Crystal; System; Theory; Remark; Result
the reaction CHNH* → HCN* + H* on Ru/Si-terminated CsCl-type RuSi(110); -; harmonic transition-state theory on r²SCAN+rVV10//rev-vdW-DF2; the same calculation in rev-vdW-DF2 missed its lab check on barriers; "log10 of the forward rate constant in s⁻¹ (200 °C) -0.4; log10 of the forward rate constant in s⁻¹ (300 °C) 1.9; log10 of the forward rate constant in s⁻¹ (400 °C) 3.6; log10 of the backward rate constant in s⁻¹ (300 °C, per site at unit coverages) 4.0"
H loss from CH3NCH2* to give CH3NCH* and H* on Si-terminated C49-TiSi2(021) (a axis shortest, b axis longest); -; harmonic transition-state theory on optB88-vdW//rev-vdW-DF2; the same calculation in rev-vdW-DF2 missed its lab check on barriers; "log10 of the forward rate constant in s⁻¹ (200 °C) 7.6; log10 of the forward rate constant in s⁻¹ (300 °C) 8.5; log10 of the forward rate constant in s⁻¹ (400 °C) 9.2; log10 of the backward rate constant in s⁻¹ (300 °C, per site at unit coverages) 5.8; log10 of the reaction probability per collision from the gas (300 °C) 0.0"
CH3CHCH2(ads) → CH3CHCH(ads) + H(ads) on NiAl(110) with mixed Al/Ni termination; -; harmonic transition-state theory on RPBE//rev-vdW-DF2; the reactant is unbound in this method, so this means little; "log10 of the forward rate constant in s⁻¹ (200 °C) 4.1; log10 of the forward rate constant in s⁻¹ (300 °C) 5.6; log10 of the forward rate constant in s⁻¹ (400 °C) 6.6"
the reaction cyclo[CH2CH2CH2CH2CH2CH]* → cyclo[CH2CH2CH2CH2CHCH]* + H* on N/Ti-terminated TiN(100); -; harmonic transition-state theory on r²SCAN+rVV10//rev-vdW-DF2; the same calculation in rev-vdW-DF2 missed its lab check on barriers; "log10 of the forward rate constant in s⁻¹ (200 °C) 1.3; log10 of the forward rate constant in s⁻¹ (300 °C) 3.4; log10 of the forward rate constant in s⁻¹ (400 °C) 4.9; log10 of the backward rate constant in s⁻¹ (300 °C, per site at unit coverages) 7.5"
the reaction IrCp(CO)* → Ir(CO)* + (Cp)* on Ir(111); -; harmonic transition-state theory on rev-vdW-DF2; this method missed its lab check on barriers; "log10 of the forward rate constant in s⁻¹ (200 °C) 6.9; log10 of the forward rate constant in s⁻¹ (300 °C) 7.7; log10 of the forward rate constant in s⁻¹ (400 °C) 8.3; log10 of the backward rate constant in s⁻¹ (300 °C, per site at unit coverages) 9.0"
the reaction CHOH* → HCO* + H* on Al/Sc-terminated Al3Sc(111); -; harmonic transition-state theory on optB88-vdW//rev-vdW-DF2; the same calculation in rev-vdW-DF2 missed its lab check on barriers; "log10 of the forward rate constant in s⁻¹ (200 °C) 7.3; log10 of the forward rate constant in s⁻¹ (300 °C) 8.3; log10 of the forward rate constant in s⁻¹ (400 °C) 9.0; log10 of the backward rate constant in s⁻¹ (300 °C, per site at unit coverages) 1.2"
surface decomposition of CH2C* to CHC* + H* on the Si termination of tetragonal-phase WSi2(112); -; harmonic transition-state theory on r²SCAN+rVV10//rev-vdW-DF2; "the same calculation in rev-vdW-DF2 missed its lab check on barriers; the surface itself rearranges"; "log10 of the forward rate constant in s⁻¹ (200 °C) 2.9; log10 of the forward rate constant in s⁻¹ (300 °C) 4.7; log10 of the forward rate constant in s⁻¹ (400 °C) 5.9"
reaction cyclo[C(CH3)N(CH3)SiN(CH3)]* → SiN(C(CH3)(NCH3))(CH3)* on Ru(10-11); -; harmonic transition-state theory on rev-vdW-DF2; this method missed its lab check on barriers; "log10 of the forward rate constant in s⁻¹ (200 °C) 11.4; log10 of the forward rate constant in s⁻¹ (300 °C) 11.7; log10 of the forward rate constant in s⁻¹ (400 °C) 11.9; log10 of the backward rate constant in s⁻¹ (300 °C) 5.7"
MoOI3* → MoI3* + O* on the Si-terminated Mo3Si(110) surface; -; harmonic transition-state theory on RPBE//rev-vdW-DF2; -; "log10 of the forward rate constant in s⁻¹ (200 °C) 8.3; log10 of the forward rate constant in s⁻¹ (300 °C) 9.1; log10 of the forward rate constant in s⁻¹ (400 °C) 9.8; log10 of the backward rate constant in s⁻¹ (300 °C, per site at unit coverages) 6.0"
cyclo[C(CH2CH3)(SiI)CHCHCHCH]* → EtCp* + SiI* on Si-terminated CoSi2(111); -; harmonic transition-state theory on optB88-vdW//rev-vdW-DF2; the same calculation in rev-vdW-DF2 missed its lab check on barriers; "log10 of the forward rate constant in s⁻¹ (200 °C) 5.3; log10 of the forward rate constant in s⁻¹ (300 °C) 6.9; log10 of the forward rate constant in s⁻¹ (400 °C) 8.1; log10 of the backward rate constant in s⁻¹ (300 °C, per site at unit coverages) 6.2"
CH2CO* → CHCO* + H* on Pt(111); -; harmonic transition-state theory on optB88-vdW//rev-vdW-DF2; the same calculation in rev-vdW-DF2 missed its lab check on barriers; "log10 of the forward rate constant in s⁻¹ (200 °C) 5.2; log10 of the forward rate constant in s⁻¹ (300 °C) 6.5; log10 of the forward rate constant in s⁻¹ (400 °C) 7.5; log10 of the backward rate constant in s⁻¹ (300 °C, per site at unit coverages) 6.1; log10 of the reaction probability per collision from the gas (300 °C) 0.0"
Mo(CH3)Cl4* → MoCl4* + CH3* on Mo(321); -; harmonic transition-state theory on rev-vdW-DF2; "this method missed its lab check on barriers; only an estimate, as no saddle converged"; "log10 of the forward rate constant in s⁻¹ (200 °C) 10.7; log10 of the forward rate constant in s⁻¹ (300 °C) 11.1; log10 of the forward rate constant in s⁻¹ (400 °C) 11.3; log10 of the backward rate constant in s⁻¹ (300 °C, per site at unit coverages) 0.3"
the reaction SiH2CH3* → SiHCH3* + H* on Si-terminated Mo5Si3(110); -; harmonic transition-state theory on r²SCAN+rVV10//rev-vdW-DF2; "the same calculation in rev-vdW-DF2 missed its lab check on barriers; the barrier may be too low, as DFT didn't follow the whole path"; "log10 of the forward rate constant in s⁻¹ (200 °C) 6.9; log10 of the forward rate constant in s⁻¹ (300 °C) 8.0; log10 of the forward rate constant in s⁻¹ (400 °C) 8.7; log10 of the backward rate constant in s⁻¹ (300 °C, per site at unit coverages) 6.7"
N(CH3)2* dissociation to CH3NCH2* + H* over the hexagonal MoSi2(10-11) surface with Si termination; -; harmonic transition-state theory on RPBE//rev-vdW-DF2; -; "log10 of the forward rate constant in s⁻¹ (200 °C) 2.7; log10 of the forward rate constant in s⁻¹ (300 °C) 4.5; log10 of the forward rate constant in s⁻¹ (400 °C) 5.8; log10 of the backward rate constant in s⁻¹ (300 °C, per site at unit coverages) 5.2"
CH2CH* → C2H2* + H* on Cu(111); -; harmonic transition-state theory on RPBE//rev-vdW-DF2; -; "log10 of the forward rate constant in s⁻¹ (200 °C) 3.7; log10 of the forward rate constant in s⁻¹ (300 °C) 5.3; log10 of the forward rate constant in s⁻¹ (400 °C) 6.4; log10 of the backward rate constant in s⁻¹ (300 °C, per site at unit coverages) 6.1"
surface reaction Ir(PF3)3(a) → Ir(PF3)2(a) + PF3(a) over Si-terminated IrSi(011) (axes b < a < c); -; harmonic transition-state theory on r²SCAN+rVV10//rev-vdW-DF2; "the same calculation in rev-vdW-DF2 missed its lab check on barriers; the saddle has no imaginary mode on a rigid slab"; "log10 of the forward rate constant in s⁻¹ (200 °C) 3.6; log10 of the forward rate constant in s⁻¹ (300 °C) 5.2; log10 of the forward rate constant in s⁻¹ (400 °C) 6.3; log10 of the backward rate constant in s⁻¹ (300 °C, per site at unit coverages) 0.5"
conversion of adsorbed N(CH3)3 and adsorbed oxygen into adsorbed CH3N(CH2)CH3 and adsorbed OH on W(110); -; harmonic transition-state theory on RPBE//rev-vdW-DF2; -; "log10 of the forward rate constant in s⁻¹ (200 °C, per site at unit coverages) -3.0; log10 of the forward rate constant in s⁻¹ (300 °C, per site at unit coverages) -0.3; log10 of the forward rate constant in s⁻¹ (400 °C, per site at unit coverages) 1.6; log10 of the backward rate constant in s⁻¹ (300 °C, per site at unit coverages) 5.1"
the reaction chain-C6* → CCCC* + C2* on Al/Rh-terminated RhAl(110); chain-C6: a chain of bare carbon atoms; harmonic transition-state theory on RPBE//rev-vdW-DF2; -; "log10 of the forward rate constant in s⁻¹ (200 °C) -7.2; log10 of the forward rate constant in s⁻¹ (300 °C) -3.8; log10 of the forward rate constant in s⁻¹ (400 °C) -1.4; log10 of the backward rate constant in s⁻¹ (300 °C, per site at unit coverages) 0.6"
the reaction Rh(cod)(Cp)* → Rh(cyclo[CCHCHCHCH])(cod)* + H* on Rh(111) precovered with 1.3 (Cp) per nm²; 1.57 nm² cell, cod: 1,5-cyclooctadiene; harmonic transition-state theory on RPBE//rev-vdW-DF2; "may be too fast, as any rise to the separated fragments isn't counted; the reactant is unbound in this method, so this means little"; "log10 of the forward rate constant in s⁻¹ (200 °C) 10.1; log10 of the forward rate constant in s⁻¹ (300 °C) 10.5; log10 of the forward rate constant in s⁻¹ (400 °C) 10.9"
reaction Al(C2H5)3Cl* + Ti(N(CH3)2)2Cl* → Ti(N(CH3)2)2(C2H5)Cl* + Al(C2H5)2Cl* on Al-terminated Al3Ti(110); -; harmonic transition-state theory on rev-vdW-DF2; "this method missed its lab check on barriers; only an estimate, as no saddle converged"; "log10 of the forward rate constant in s⁻¹ (200 °C, per site at unit coverages) -1.1; log10 of the forward rate constant in s⁻¹ (300 °C, per site at unit coverages) 1.0; log10 of the forward rate constant in s⁻¹ (400 °C, per site at unit coverages) 2.4; log10 of the backward rate constant in s⁻¹ (300 °C, per site at unit coverages) 2.4"
the reaction cyclo[CH(SiCl3)CHCHCHCH]* → (Cp)* + SiCl3* on Ni/Si-terminated NiSi(111); -; harmonic transition-state theory on rev-vdW-DF2; this method missed its lab check on barriers; "log10 of the forward rate constant in s⁻¹ (200 °C) 0.4; log10 of the forward rate constant in s⁻¹ (300 °C) 2.8; log10 of the forward rate constant in s⁻¹ (400 °C) 4.4; log10 of the backward rate constant in s⁻¹ (300 °C, per site at unit coverages) -4.4; log10 of the reaction probability per collision from the gas (300 °C) -0.4"
surface reaction SiFN(CH3)2(a) → N(CH3)2(a) + SiF(a) over Si-terminated PtSi(011) (axes b < a < c); -; harmonic transition-state theory on rev-vdW-DF2; this method missed its lab check on barriers; "log10 of the forward rate constant in s⁻¹ (200 °C) 7.4; log10 of the forward rate constant in s⁻¹ (300 °C) 8.4; log10 of the forward rate constant in s⁻¹ (400 °C) 9.1; log10 of the backward rate constant in s⁻¹ (300 °C, per site at unit coverages) 6.7"
Si2Cl6* → SiCl2SiCl3* + Cl* on the Si-terminated NbSi2(10-12) surface; -; harmonic transition-state theory on RPBE//rev-vdW-DF2; the reactant is unbound in this method, so this means little; "log10 of the forward rate constant in s⁻¹ (200 °C) 4.7; log10 of the forward rate constant in s⁻¹ (300 °C) 6.0; log10 of the forward rate constant in s⁻¹ (400 °C) 6.9"
reaction ZrCl* + H* → Zr* + HCl* on Si-terminated ZrSi2(021) (axes c < a < b); -; harmonic transition-state theory on r²SCAN+rVV10//rev-vdW-DF2; "the same calculation in rev-vdW-DF2 missed its lab check on barriers; probably too high; no saddle, and the path may rise further"; "log10 of the forward rate constant in s⁻¹ (200 °C, per site at unit coverages) -17.2; log10 of the forward rate constant in s⁻¹ (300 °C, per site at unit coverages) -11.8; log10 of the forward rate constant in s⁻¹ (400 °C, per site at unit coverages) -7.9"
surface reaction CH2N(a) → HCN(a) + H(a) on the Si termination of TiSi(210) (unit cell axes b < c < a); -; harmonic transition-state theory on rev-vdW-DF2; this method missed its lab check on barriers; "log10 of the forward rate constant in s⁻¹ (200 °C) 0.5; log10 of the forward rate constant in s⁻¹ (300 °C) 2.7; log10 of the forward rate constant in s⁻¹ (400 °C) 4.2; log10 of the backward rate constant in s⁻¹ (300 °C, per site at unit coverages) 6.2"
Ni–ring bond cleavage in adsorbed Ni(cyclo[CCHCHCHCH]) on Ni(111), giving Ni* and cyclo[CCHCHCHCH]*; -; harmonic transition-state theory on RPBE//rev-vdW-DF2; the saddle has no imaginary mode on a rigid slab; "log10 of the forward rate constant in s⁻¹ (200 °C) 4.5; log10 of the forward rate constant in s⁻¹ (300 °C) 6.0; log10 of the forward rate constant in s⁻¹ (400 °C) 7.0; log10 of the backward rate constant in s⁻¹ (300 °C, per site at unit coverages) 11.7"
Ta(CH3)2* + CH3* formation from Ta(CH3)3* on the (10-11) plane of ε-TaN with a terminating N layer; -; harmonic transition-state theory on optB88-vdW//rev-vdW-DF2; the same calculation in rev-vdW-DF2 missed its lab check on barriers; "log10 of the forward rate constant in s⁻¹ (200 °C) 10.0; log10 of the forward rate constant in s⁻¹ (300 °C) 10.5; log10 of the forward rate constant in s⁻¹ (400 °C) 10.8; log10 of the backward rate constant in s⁻¹ (300 °C, per site at unit coverages) 6.3"
CH3CCHC(CH2)O* → CH3CCHCCH2* + O* on the Si-terminated NiSi2(111) surface; -; harmonic transition-state theory on rev-vdW-DF2; "this method missed its lab check on barriers; the barrier may be too low, as DFT didn't follow the whole path"; "log10 of the forward rate constant in s⁻¹ (200 °C) 4.3; log10 of the forward rate constant in s⁻¹ (300 °C) 5.9; log10 of the forward rate constant in s⁻¹ (400 °C) 7.0; log10 of the backward rate constant in s⁻¹ (300 °C, per site at unit coverages) 6.1"
elementary step cyclo[C(CH2CH3)(SiH2)CHCHCHCH]* ⟶ cyclo[C(CH2CH3)(SiH)CHCHCHCH]* + H* on the Ni-terminated (100) facet of δ-Ni2Si in the cell setting b < a < c; -; harmonic transition-state theory on rev-vdW-DF2; this method missed its lab check on barriers; "log10 of the forward rate constant in s⁻¹ (200 °C) 11.7; log10 of the forward rate constant in s⁻¹ (300 °C) 12.0; log10 of the forward rate constant in s⁻¹ (400 °C) 12.3; log10 of the backward rate constant in s⁻¹ (300 °C, per site at unit coverages) 11.6"
the reaction MoNF* → MoF* + N* on Mo/N-terminated β-Mo2N(001); -; harmonic transition-state theory on r²SCAN+rVV10//rev-vdW-DF2; "the same calculation in rev-vdW-DF2 missed its lab check on barriers; the surface itself rearranges"; "log10 of the forward rate constant in s⁻¹ (200 °C) 1.9; log10 of the forward rate constant in s⁻¹ (300 °C) 3.8; log10 of the forward rate constant in s⁻¹ (400 °C) 5.2; log10 of the backward rate constant in s⁻¹ (300 °C, per site at unit coverages) 6.5"
reaction Cu(acac)2* → Cu(acac)* + acac* on Al-terminated θ-CuAl2(001) precovered with 1.6 CH3CH(CH2)CH3 per nm²; 1.83 nm² cell, acac: acetylacetonate; harmonic transition-state theory on RPBE//rev-vdW-DF2; "a bond is so stretched that an adsorbate may be little more than its pieces; the layer rearranges into a lower form than its reference; a pose with a barely broken bond is lower; an adsorbed state may be short-lived; it may split as it lands; the surface itself rearranges; counts from the reactant's rearranged layer; no saddle, as the path falls straight to the products; may be too fast, as any rise to the separated fragments isn't counted"; "log10 of the forward rate constant in s⁻¹ (200 °C) 11.1; log10 of the forward rate constant in s⁻¹ (300 °C) 11.4; log10 of the forward rate constant in s⁻¹ (400 °C) 11.6"